We ran r2SCAN on MgSc2Au4In (R-3m) and found that its calculated energy gap is 0.0 eV.